Simulation summary

[r²SCAN] TiSnGe2O8 [Immm]: ΔH_f = -2.20 eV atom⁻¹
[LDA] IrAlO4 [Cmmm] (remark: doubtful: it includes the strain energy of another functional's geometry): ΔH_f = -2.07 eV atom⁻¹
[HSE06] Sc3GeS2 [Immm] (remark: doubtful: it includes the strain energy of another functional's geometry): ΔH_f = -1.72 eV atom⁻¹
[PBEsol] OPb2Sb2Sr2 [I4mm]: ΔH_f = -0.98 eV atom⁻¹
[r²SCAN] Ti3Cr2N5 [Immm]: ΔH_f = -1.50 eV atom⁻¹
[r²SCAN] Ni2Zr [Fd-3m]: ΔH_f = -0.39 eV atom⁻¹
[r2SCAN+D3(BJ)] CaNbO3 [Pnma] (remark: doubtful: it includes the strain energy of another functional's geometry): ΔH_f = -3.10 eV atom⁻¹
[PET-OMat-S (machine-learned potential)] NbPt3Rh [Cmcm]: ΔH_f = -0.54 eV atom⁻¹
[mBEEF] Ba3Zr2PbO9 [P-3m1]: ΔH_f = -3.06 eV atom⁻¹
[PBEsol] CoNi3Cu4 [Fmm2]: ΔH_f = 0.10 eV atom⁻¹
[BLYP] Ba2In2O5 [P4/mmm] (remark: doubtful: it includes the strain energy of another functional's geometry): ΔH_f = -2.07 eV atom⁻¹
[SCAN] MoSb3W [Cm] (remark: doubtful: it includes the strain energy of another functional's geometry): ΔH_f = 0.17 eV atom⁻¹
[PBEsol] half-Heusler CoGeNb: ΔH_f = -0.58 eV atom⁻¹
[rev-vdW-DF2] AsO2 [Pnma]: ΔH_f = -1.23 eV atom⁻¹; vs observed: AsO2 (phase not stated): formation enthalpy -1.3821 eV/atom (298 K)
[SevenNet-0+D3(BJ) (machine-learned potential)] ZrSnSSe3 [Pm], sheet, 1 layer: ΔH_f = -0.83 eV atom⁻¹
[LDA] MgTe [R-3m]: ΔH_f = -0.78 eV atom⁻¹; vs observed: MgTe (phase not stated): formation enthalpy -209.3 kJ/mol, or -1.085 eV/atom (298.15 K)
[r²SCAN] I2MgS2Sr2 [I4/mmm]: ΔH_f = -2.03 eV atom⁻¹
[LDA] S8Sn6Te [Cm] (remark: doubtful: it includes the strain energy of another functional's geometry): ΔH_f = -0.52 eV atom⁻¹
[HSE06] SrNi4In2 [I4/mcm] (remark: doubtful: it includes the strain energy of another functional's geometry): ΔH_f = -0.16 eV atom⁻¹
[r²SCAN] AlBInP3 [Imm2]: ΔH_f = -0.23 eV atom⁻¹
[rev-vdW-DF2] Nb3Te2 [I4/mmm]: ΔH_f = -0.34 eV atom⁻¹
[SCAN] MgSnGeO3 [Cm] (remark: doubtful: it includes the strain energy of another functional's geometry): ΔH_f = -1.73 eV atom⁻¹
[PBEsol] Co9MnV2 [P4/mmm]: ΔH_f = -0.13 eV atom⁻¹
[PET-OMat-S+D3(BJ) (machine-learned potential)] AlGaSe8W2 [Cm]: ΔH_f = -0.37 eV atom⁻¹
[PET-OMat-S (machine-learned potential)] GeSc2Te4 [I-4m2]: ΔH_f = -0.81 eV atom⁻¹
[PBEsol] SrScAgSeTe2 [Cmcm]: ΔH_f = -1.21 eV atom⁻¹
[PBEsol] As4CdSi2Zn [I-4]: ΔH_f = -0.13 eV atom⁻¹
[vdW-DF2] HfNi4Si4TiZr [Imm2]: ΔH_f = -0.60 eV atom⁻¹
[optB88-vdW] AlPt6Y2 [C2/m] (remark: doubtful: it includes the strain energy of another functional's geometry): ΔH_f = -1.11 eV atom⁻¹
[optB86b-vdW] O6Sb2Zn3 [P21/c] (remark: doubtful: it includes the strain energy of another functional's geometry): ΔH_f = -1.50 eV atom⁻¹
[PBEsol] Al2CTa3 [P4132]: ΔH_f = -0.49 eV atom⁻¹
[r2SCAN+SOC] Ba2PtCu [R3m] (remark: doubtful: it includes the strain energy of another functional's geometry): ΔH_f = -0.47 eV atom⁻¹